Computed values

With PBEsol + SOC + Landauer transport, we obtain for Mo at the symmetric Σ3 (111)[11̄0] tilt GB in body-centered cubic W (substitutional (W replaced), solute loading 5.75 atoms per nm²) (remark: the same calculation in r2SCAN missed its lab check on pure metals' clean boundaries; may not be converged) an added area-specific resistance vs. the undoped boundary of 0.050 fΩ m², a Sharvin-corrected specific resistance of 1.49 fΩ m², a R̄ of 54.2 % and a Landauer–Büttiker conductance per unit area of 0.3625 ×10¹⁵ S/m².
Calculations on HF-induced splitting of In(OH)₂(H₂O)-AsH₂ (InAs model cluster) at its In–As bond under aqueous conditions (4 additional explicit H₂O, etchant at 1 mol L⁻¹, path starting with binding of the new group at the metal center) with LC-ωPBE-D3(BJ)/SMD//B3LYP-D4 (remark: this method missed its lab check; the change with temperature is unreliable; the metal has fewer neighbors than in many solids, so may react far more easily than its film; the metal may hold too few waters; ωB97M-V's barriers on metals are below measured ones) yield a log10(k_Eyring/s⁻¹) per bond at 80 °C with 1 mol/L etchant of 0.0.
With G0W0@ωB97X-D3(BJ)//ωB97X-D3(BJ), we obtain for gaseous SbH2(vinyl) (name: dihydrido(vinyl)antimony) (remark: not checked against measurements) a binding energy of occupied level 2 counted down from the HOMO, degenerate levels counted once of 10.4 eV, a binding energy of occupied level 3 counted down from the HOMO, degenerate levels counted once of 11.3 eV, a binding energy of occupied level 4 counted down from the HOMO, degenerate levels counted once of 12.3 eV, a binding energy of occupied level 5 counted down from the HOMO, degenerate levels counted once of 14.2 eV, a binding energy of occupied level 6 counted down from the HOMO, degenerate levels counted once of 15.8 eV and a binding energy of occupied level 7 counted down from the HOMO, degenerate levels counted once of 17.9 eV.
Calculations on Ge on Si's site next to Ge on Si's site in β-Si3N4 (P63/m) (charge -1, spin 1/2, about C1 symmetry, nucleus: N with 2 Si at 1.66 to 1.69 Å and 1 Ge at 1.93 Å, 1.93 Å from the atom with the most spin) with r2SCAN on HSE06 geometries (remark: this charge is never the stable one) yield a ¹⁴N quadrupole coupling constant e²qQ/h of -1.78 MHz and a net spin within the atom's Voronoi cell of 0.170 electrons.
With optB86b-vdW, we obtain for a SnSSe (S-Sn-Se from the bottom) on HfSe₂ bilayer with the top layer displaced halfway from the AbC AbC toward the AbC BcA stacking (stacking listed bottom to top, anions in uppercase, layers strained to a common in-plane lattice constant) (remark: not checked against measurements; sensitive to the choice of valence shells) an interlayer sliding energy measured from the AbC AbC registry of 28.54 meV per unit cell and an interlayer distance between facing atomic planes of 3.111 Å.
With r2SCAN+rVV10, we obtain for the band of the bend of CH bonded to two C and Ir (the 4th highest in wavenumber of 8 such; one mode per cell) at the reacting site after the step O-H* + Ir(EtCp)(cod) → O-Ir(cod)* + EtCpH (cod = 1,5-cyclooctadiene) on α-cristobalite SiO₂(101) surface with 4.9 single silanol groups per nm² (A_cell = 1.6 nm²) (remark: the product may have lower forms) a relative weight of the specified vibration in the band of 54 %.
Calculations on vacancy-compensated Ho-doped Pca2₁ Hf₀.₅Zr₀.₅O₂, Ho on 18.8% of cation sites and vacancies on 4.69% of O sites (cell and ions relaxed to zero stress, single Hf₁₃Zr₁₃Ho₆O₆₁ SQS cell, single-domain state, 1 along the long axis, 3 along P measured from the fluorite phase) with DFT (LDA) (remark: not checked against measurements; the polar phase is strongly distorted; a more distorted form of the stress-free polar phase is lower; functionals disagree widely) yield a piezoelectric strain coefficient d33 of -1.5 pm/V and a film piezoelectric modulus d33,f under substrate clamping, along c of 1.53 pm/V.
Calculations on perovskite BaTiO3 with 1 In for Ti and 1 F for O in 8 formula units (lowest arrangement found, stress-free, space group P1, pseudocubic axes a ≤ b ≤ c) with r2SCAN+rVV10 (remark: not checked against measurements; includes local shifts around the defects) yield an average Ti polar off-centering along a of 0.095 Å, a site-averaged Ti polar displacement δb of 0.120 Å and an average c-axis polar displacement of titanium atoms of 0.069 Å.
Calculations on the gas-phase ligand-exchange reaction RuH(O)F₃ + SiH₄ → RuH₂(O)F₂ + SiH₃F with ωB97M-V//ωB97X-D3(BJ) yield a ratio of the Eckart tunneling-corrected to the uncorrected rate constant for the highest TS at 100 °C of 1, a ratio of the Eckart tunneling-corrected to the uncorrected rate constant for the highest TS at 200 °C of 1, a ratio of the Eckart tunneling-corrected to the uncorrected rate constant for the highest TS at 300 °C of 1 and a ratio of the Eckart tunneling-corrected to the uncorrected rate constant for the highest TS at 400 °C of 1.
Calculations on the gas-phase abstraction SiH3N(CH3)2 + F → SiH2N(CH3)2 + HF with PW6B95-D3(BJ) on a saddle from the learned potential OrbMol-v2 (remark: not checked against measurements; DFT didn't confirm this saddle) yield a ΔEel(TS) vs. isolated reactants for the S = 1/2 path of -13.8 kJ/mol.
With DD-r2SCAN, we obtain for Al on Ge's site next to F on O's site in alpha-quartz GeO2 (P3121) (in its lowest form at each charge) (remark: not checked against measurements) an Ω_rel for q = +1 with EF at the valence-band maximum of 1.9 Å^3 and a trace of the relaxation volume tensor for q = +1, EF at the CBM of 9.5 Å^3.
With DD-PBE0 on HSE06 geometries, we obtain for a substitutional nitrogen atom paired with a substitutional indium atom in diamond-cubic Ge (at the measured lattice, charge -1, spin 1/2, about C3v symmetry, nucleus: Ge with 4 Ge at 2.45 to 2.48 Å, 4.21 Å from the atom with the most spin, mean of 6 alike) (remark: the cell is far too small for this state; sensitive to the k-mesh; rough, as it's sensitive to the k-mesh; the isotropic part lacks core polarization) a ⁷³Ge Fermi contact hyperfine interaction of -20.3 MHz and a ⁷³Ge axial hyperfine parameter b (defined by A∥ = a + 2b) of -0.52 MHz.
Calculations on gaseous AlMe2(OSiH3) (name: dimethyl(siloxo)aluminium) with binary-encounter-Bethe (BEB) theory on G0W0 levels//ωB97X-D3(BJ) (remark: not checked against measurements) yield an electron collisional ionisation rate coefficient in a Maxwellian plasma with kT_e = 2 eV of 2.8e-16 m³/s, an electron collisional ionisation rate coefficient in a Maxwellian plasma with kT_e = 3 eV of 2.7e-15 m³/s, an electron collisional ionisation rate coefficient in a Maxwellian plasma with kT_e = 5 eV of 1.9e-14 m³/s and an electron collisional ionisation rate coefficient in a Maxwellian plasma with kT_e = 10 eV of 1.1e-13 m³/s.
With DFT (r2SCAN), we obtain for TiO₂ (I4₁/amd) (anatase, uniaxial-stress tensile loading along [110]) (remark: this method missed its lab check; in r2SCAN an instability sets in before the peak) a tensile σ_ideal (first true-stress peak) of 47.5 GPa and a ratio of theoretical strength to Young's modulus (σth/E) of 0.262.
Calculations on Cl at a vacancy trap on the C sublattice of Ta₂C (P3̄m1) (chlorine absorbed from gaseous Cl₂ at a site bordered by 6 Ta, counting the cost of creating the vacancy by moving one C to its elemental phase) with RPBE on rescaled r2SCAN geometries (remark: not checked against measurements) yield a solution energy E_sol excluding zero-point energy of 4.80 eV and a heat of solution with the ZPE correction calculated in r2SCAN of 4.85 eV.
Calculations on the silicon vacancy paired with a boron-on-silicon substitution in zinc-blende Si₀.₅Ge₀.₅ (ordered compound, not a random alloy, M_tot(q = -2) = 1 μB, M_tot(q = -3) = 0 μB) with HISS (remark: the spin is unsure; the same atoms are lower as another defect; the pair isn't bound at some charges; this method missed its lab check) yield a (-2/-3) thermodynamic transition level above the valence band edge of 1.34 eV and a (-2/-3) thermodynamic transition level below the conduction band edge of 0.01 eV.
Calculations on Al3Sc (Pm-3m) (L12 structure, in shear on (111) along [-1-12], other stresses relaxed) with DFT (PBEsol) (remark: not checked against measurements; in r2SCAN an instability sets in before the peak) yield an engineering shear strain γ at the ideal shear strength of 31.5 %.
Calculations on an O atom (in C6H15O3Si; bonded to C and Si; one of 2 alike) of reacted Si(OEt)4 (split into C6H15O3Si (on Hf and O) and C2H5O (on Hf)) on fluorinated m-HfO₂(001) with 7.6 bridging F/nm² (adsorbed at an areal density of 0.95/nm²) with HSE06 ΔSCF on r2SCAN+rVV10 geometries (remark: not checked against measurements; one of several forms of this termination; the surface is metastable, as it has a lower form; other products may be lower) yield an O 1s CLS (ref. O bonded to C and Si in Si(OEt)4 gas) of 0.40 eV.
With HSE06 ΔSCF on r2SCAN+rVV10 geometries, we obtain for an F atom (bonded to 3 La of the surface) of reacted ClF3 (split into ClF (on La) and 2 × F (on La)) on La₂O₃(0001) (hexagonal phase, clean surface) (adsorbed at an areal density of 0.83/nm²) (remark: not checked against measurements; other products may be lower; a little less sure, as it converged slowly) a F 1s BE shift from the 3-atom average of F bonded to Cl in gas-phase ClF₃ of -5.08 eV.
With r2SCAN+rVV10, we obtain for a 5-atom Fe cluster on bare TiC(100) (lowest form found, unreacted with the surface) (remark: this method missed its lab check) an Eb/n relative to isolated adatoms (positive = attractive) of 0.79 eV, an E_detach (one atom to an isolated adatom) of 0.76 eV, an E_form per atom (vs. bulk metal) of 1.05 eV, an average energy per atom needed to remove all atoms of the cluster from the surface to vacuum as free atoms of 3.84 eV and an energy to split into supported clusters of 3 and 2 atoms of 1.64 eV.
Calculations on the reaction Hf* + 4 F* + 2 HBr(g) → Hf vacancy + HfF2Br2(g) + 2 HF(g) at a top Hf atom (originally bonded to 6 F; already out on the surface, 6.3 Å from its lattice site) on fluorine-terminated m-HfO₂(1̄11) with a F surface density of 18.3 nm⁻² (reconstructed surface, 1.31 nm² cell) with ωB97M-V//r2SCAN+rVV10 (remark: r2SCAN+rVV10 missed its lab check on which materials etch; the surface has many rebuilt forms, and lower ones may exist; the surface is metastable, as it has a lower form) yield a ΔE_rxn per atom removed (overall reaction) of 2.96 eV.
With LAK on r2SCAN geometries, we obtain for InN in the P63mc structure containing 4.5×10²⁰ tellurium impurities per cubic centimeter on 1.39% of the nitrogen lattice positions (periodic charge-neutral doping, pristine r2SCAN lattice constants, SOC not included) (remark: the same calculation in HSE06 missed its lab check) a calculated carrier-induced bandgap shift at matched electron density (undoped host, uniform neutralising background) of -0.009 eV, an upward shift of the absorption onset energy (pristine host, same electron density, uniform neutralising background) of 1.274 eV, an electron optical mass in the jellium-doped pure host at equal carrier density of 0.325 m_0 and a bare free-carrier plasmon energy of the impurity-free host with the same number of added electrons in jellium of 1.37 eV.
With TASK, we obtain for an O interstitial near where Al₂SiO₅ meets the (0001) face of GaN (1.3 Å into a-Al₂SiO₅ from interface 2, N-face GaN(0001̄)/a-Al₂SiO₅, bonded to 2 Al + 1 Si for q = +2, to 3 Al for q = -2) (remark: one site in one model; includes a wider rearrangement of the stack; the defect moves or rebonds away from this site; its depth differs with its charge; the same calculation in HSE06 missed its lab check) a thermodynamic charge-state transition energy (0/-2) from the valence band top of GaN of 1.15 eV.
With RPBE, we obtain for bulk diffusion of Al in Ir (remark: the same calculation in r2SCAN missed its lab check) a Q (formation + migration) of 3.85 eV.
With r2SCAN+rVV10, we obtain for the band of the C-H stretch of CH3 bonded to Si (mixed with the antisymmetric C-H stretch of CH3 bonded to N; one mode per cell) at the reacting site after the step SiMe3(NMe2) → SiMe3* + NMe2* on bare (010)-oriented β-Ga₂O₃ surface (A_cell = 1.4 nm²) (remark: such values missed their lab check in r2SCAN+rVV10; the product may have lower forms) a vibrational frequency in the harmonic approximation of 3053 1/cm, an anharmonic vibrational frequency in the Morse approximation of 2922 1/cm and a harmonic wavenumber ν̃ of the deuterated analogue (D instead of H) of 2251 1/cm.
Calculations on gaseous FSO3H (name: fluorosulfonic acid) with binary-encounter-Bethe (BEB) theory on G0W0 levels//ωB97X-D3(BJ) (remark: not checked against measurements) yield an electron collisional ionisation rate coefficient in a Maxwellian plasma with kT_e = 2 eV of 3.3e-17 m³/s, an electron collisional ionisation rate coefficient in a Maxwellian plasma with kT_e = 3 eV of 4.8e-16 m³/s, an electron collisional ionisation rate coefficient in a Maxwellian plasma with kT_e = 5 eV of 4.9e-15 m³/s and an electron collisional ionisation rate coefficient in a Maxwellian plasma with kT_e = 10 eV of 3.6e-14 m³/s.
Calculations on gaseous MoCl(NCMe) (name: (acetonitrile)chloromolybdenum) with r2SCAN-D4//ωB97X-D3(BJ) (remark: not checked against measurements; a ground state's spin is unsure; the ion may have a lower form) yield an EA (adiabatic, to the rearranged anion) of 1.54 eV.
Calculations on the HCO adsorbate on the Si termination of HfSi(210) (axis convention b < c < a) with r2SCAN+rVV10//rev-vdW-DF2 (remark: the same calculation in rev-vdW-DF2 missed its lab check) yield an E_f [CH₄(g)/H₂O(g)/H₂(g) reference] of 1.05 eV.
Calculations on SiHI₂(ads) → SiI₂(ads) + H(ads) on Mo₃Si(110) (Si termination, O precoverage 5.9 nm⁻²) (lateral cell area: 1.35 nm²) with harmonic transition-state theory on optB88-vdW//rev-vdW-DF2 (remark: the same calculation in rev-vdW-DF2 missed its lab check on clean surfaces' barriers; the layer rearranges into a higher form than its reference, and a lower one may exist) yield a log10 k_fwd (s⁻¹) at 200 °C of 2.5, a log10 k_fwd (s⁻¹) at 300 °C of 4.4 and a log10 k_fwd (s⁻¹) at 400 °C of 5.7.
With RPBE//rev-vdW-DF2, we obtain for cleavage of N₂H₄* to 2 NH₂* on Ru(101̄5) at 1.8 EtCp nm⁻² precoverage (lateral cell area: 1.69 nm²) (remark: not checked against measurements) a reaction energy at infinite separation of the adsorbed species of -2.67 eV.
With DFT (r2SCAN), we obtain for molybdenum interstitial migration in ZrC (Fm3̄m) a Bader charge on Mo in the most stable configuration of 0.98 e, a magnetic moment of Mo in the lowest-energy state of 0 Bohr magnetons, a relaxation volume in the lowest-energy state of 27.0 Å^3, a nearest molybdenum-carbon separation in the lowest-energy state of 1.98 Å and a nearest molybdenum-zirconium separation in the lowest-energy state of 2.49 Å.
With RPBE on rescaled r2SCAN geometries, we obtain for a freestanding nanowire (growth direction [111], diameter 0.74 nm) of Mo₃Al (Pm3̄n) (24-atom Al₆Mo₁₈ repeat unit) (remark: functionals differ widely on its moments) a largest local magnetic moment on any atom of 0.00 Bohr magnetons.